Er$_{2}$O$_{12}$W$_{3}$ [#230] was studied in PBE0 (remark: 4f moments left out), where its net magnetic moment equals 0.00 μB per atom.

O$_{6}$Rb$_{2}$TeW [#160] was studied in r²SCAN, where its net magnetic moment equals 0.00 μB per atom.

Within r2SCAN+U, Cu$_{3}$O$_{2}$Tl [#216] is found to have a net magnetic moment of 0.00 μB per atom.

Within r2SCAN+U, MnO$_{5}$SiTi [#15] is found to have a net magnetic moment of 0.00 μB per atom.